| Compound | Symmetry | Case | Functional | Remark | Result |
|---|---|---|---|---|---|
| uncovered, distorted (100) face of TaN in its cubic phase | - | F atom (bonded to Ta of the surface; F-surface Ta 1.91 Å; one of 3 alike) of reacted hexafluorobutadiene (split into C4F2 (on N and Ta) and 4 × F (on Ta)), θ = 0.65 nm⁻² | PBEsol ΔSCF on r2SCAN+rVV10 geometries | not checked against measurements; the thin slab distorts; the surface is metastable, as it has a lower form; the slab is probably too thin, so it may be 0.4 eV off; other products may be lower | shift in fluorine 1s binding energy, referred to the vacuum level by adding the adsorbate-free surface's work function, from that of C-bonded F lying 1.31 Å from its heavy neighbor in C₄F₆ vapor -7.10 eV |
| cubic calcium fluoride (CaF₂) | Fm-3m | Na(Ca) defect, charge -1, atom: F with 3 Ca at 2.30 Å and 1 Na at 2.43 Å, 2.4 Å from the defect | HSE06 ΔSCF on r2SCAN geometries | such values missed their lab check, which had only other elements | F 1s BE shift vs. pristine crystal -0.92 eV |
| clean RuAl(110) slab | - | F atom (bonded to Si) of intact adsorbed SiF4, θ = 1.00 nm⁻² | PBEsol ΔSCF on r2SCAN+rVV10 geometries | not checked against measurements; partly dissociated, with a bond stretched by over 18%; at best metastable, as a reacted form is lower | F 1s XPS chemical shift referenced to F bonded to Si in the free SiF₄ molecule after addition of the adsorbate-free surface's work function -4.20 eV |
| α-cristobalite SiO₂(101) surface with 4.9 Si-CH₃ groups per nm² | - | F atom (bonded to Si of the surface) of reacted NF3 (split into CH3F2N (with CH3 from the slab, with no bond to the surface) and F (on Si)), θ = 0.61 nm⁻² | HSE06 ΔSCF on r2SCAN+rVV10 geometries | not checked against measurements; other products may be lower | F 1s core-level shift with respect to N-bound F in gaseous NF₃ -3.34 eV |
| bare C54-TiSi2(001) | - | F atom (bonded to C; one of 3 alike) of intact adsorbed CF3COOH, coverage 0.64 per nm² | r2SCAN ΔSCF on r2SCAN+rVV10 geometries | not checked against measurements; the thin slab distorts; the surface is metastable, as it has a lower form | F 1s XPS chemical shift referenced to F bonded to C in the free CF₃COOH molecule after addition of the adsorbate-free surface's work function -2.24 eV; F 1s binding-energy shift excluding final-state relaxation, relative to F bound to C in gaseous CF₃COOH and aligned to the vacuum level by adding the adsorbate-free work function -0.24 eV; electronic relaxation part of the work-function-corrected fluorine 1s XPS shift vs. F attached to C in CF₃COOH vapour (Φ of the adsorbate-free surface added) -2.00 eV |
| bare W(110) | - | F atom (bonded to Mo, and to 2 W of the surface) of intact adsorbed MoF6, coverage 0.88 per nm² | PBEsol ΔSCF on r2SCAN+rVV10 geometries | not checked against measurements; partly dissociated, with a bond stretched by over 18%; at best metastable, as a reacted form is lower | F 1s XPS chemical shift referenced to F bonded to Mo in the free MoF₆ molecule after addition of the adsorbate-free surface's work function -3.20 eV |
| bare CoSi2(111), ending in a Si-Co-Si trilayer | - | F atom (bonded to Ti; F-Ti 1.77 Å) of intact adsorbed TiF4, coverage 0.91 per nm² | r2SCAN ΔSCF on r2SCAN+rVV10 geometries | not checked against measurements | F 1s XPS chemical shift referenced to F bonded to Ti in the free TiF₄ molecule after addition of the adsorbate-free surface's work function -3.53 eV; F 1s binding-energy shift excluding final-state relaxation, relative to F bound to Ti in gaseous TiF₄ and aligned to the vacuum level by adding the adsorbate-free work function -0.71 eV; electronic relaxation part of the work-function-corrected fluorine 1s XPS shift vs. F attached to Ti in TiF₄ vapour (Φ of the adsorbate-free surface added) -2.82 eV |
| bare (0001)-oriented cobalt surface | - | F atom (bonded to Mo, and to Co of the surface; one of 3 alike) of intact adsorbed MoF6, θ = 1.19 nm⁻² | PBEsol ΔSCF on r2SCAN+rVV10 geometries | not checked against measurements; at best metastable, as a reacted form is lower | F 1s XPS chemical shift referenced to F bonded to Mo in the free MoF₆ molecule after addition of the adsorbate-free surface's work function -3.80 eV |